DFT results

* clean mixed-dimer InP(001)-(2×4) surface, neutral Zn atom on In's site, 2.77 nm² surface cell: HSE06-D3(BJ)//r2SCAN+rVV10 (remark: r2SCAN+rVV10 missed its lab check; includes a rearrangement of the surface) segregation energy from the sixth atomic layer to the second atomic layer (a fourfold site next to one cation) (negative if favourable) -0.04 eV